First-principles data

Compound; Symmetry; Case; Method; Remark; E_vac − E_CBM [eV]; experiment
HgI2; -; neutral Hg vacancy in a sheet, 24-atom cell; SG4; doubtful; 4.50; -
orthorhombic Sc₂BiSbO₈; Cmmm, No. 65; (0 1 0) surface plane, 3.5 Å slab; HISS; -; 4.87; -
monoclinic GaAlBAs₃; Cm, No. 8; (0 1 0) surface plane, 9.4 Å slab; DFT-HSE06; -; 4.18; -
monoclinic BaC₂; C2/c, No. 15; (0 1 0) surface plane, 9.4 Å slab; DFT-HSE06; -; 1.60; -
monoclinic AcHO₂; P2₁/m, No. 11; (1 0 0) surface plane, 13.0 Å slab; HSEsol; -; 1.11; -
monoclinic CaBiS₂Br; C2/m, No. 12; (0 1 0) surface plane, 8.0 Å slab; HSE12; -; 3.18; -
WMoSSe₃; -; two-dimensional crystal; DFT-r2SCAN; doubtful; 4.10; -
monoclinic LaScO₃; P2₁/m, No. 11; (0 0 1) surface plane, 19.2 Å slab; DFT-PBEsol; -; 1.87; -
monoclinic LaAuS₂; C2/m, No. 12; (0 1 0) surface plane, 9.2 Å slab; DFT-HSE06; -; 3.16; -
hexagonal TiSiO₄; P6₃mc, No. 186; (101̄0) surface plane, 4.8 Å slab; r2SCAN+rVV10; -; 5.28; -
VPt3S4Se4; Pm; sheet, 1 layer; HSE06+D3; doubtful; 5.03; -
ZnV2O6; Amm2; (110) surface, 5.6 Å film; DFT-PBEsol; -; 5.67; -
tetragonal InBN₂; I4̄2d, No. 122; (1 1 0) surface plane, 4.8 Å slab; DFT-PBEsol; -; 4.35; -
monoclinic SnTaNbO₆; Cm, No. 8; (0 1 0) surface plane, 5.8 Å slab; mBEEF; -; 4.13; -
tetragonal MgBeSn₂As₄; I4̄, No. 82; (1 0 0) surface plane, 11.6 Å slab; r2SCAN+D3(BJ); -; 3.85; -
tetragonal CaAgF₄; I4₁/a, No. 88; (1 1 0) surface plane, 8.1 Å slab; DFT-HSE06; -; 7.57; -
LuVO3; Pnma; (001) surface, 5.1 Å film; DFT-r2SCAN; -; 3.36; -
rhombohedral CuGeAsS; R3m, No. 160; (112̄0) surface plane, 3.8 Å slab; DFT-r2SCAN; -; 4.18; -
trigonal Cs₂Sb₂Al₂O₇; P3̄m1, No. 164; (101̄0) surface plane, 9.9 Å slab; TASK; -; 2.04; -
NiBi₂F₈; -; Pb_Bi in a sheet, 1 out of 6; DFT-HSE06; not the ground state; 6.99; -
NaPoSe2; I41/amd; (110) surface, 8.4 Å film; AM05; -; 3.79; -
MgMn2F6; R-3; (0001) surface, 10.1 Å film; DFT-r2SCAN; -; 3.09; -
tetragonal Rb₂MgCl₂Br₂; I4/mmm, No. 139; (0 0 1) surface plane, 8.4 Å slab; DFT-HSE06; -; 1.25; -
R-Nb2O5; C2/m; (010) surface, 7.6 Å film; DFT-PBEsol; -; 4.10; Nb2O5 (phase not stated): electron affinity = 4.33 eV